Computed values

RhCu6 (R-3m); MACE-MPA-0 (machine-learned potential); E_f 0.05 eV atom⁻¹
Sc4FePd (P4/mmm); r²SCAN (remark: doubtful: it includes the strain energy of another functional's geometry); E_f -0.25 eV atom⁻¹
NpS (Pm-3m); MACE-MPA-0 (machine-learned potential); E_f -1.06 eV atom⁻¹
MnCo4Al2Ga (Pmmm); mBEEF (remark: doubtful: it includes the strain energy of another functional's geometry); E_f -0.50 eV atom⁻¹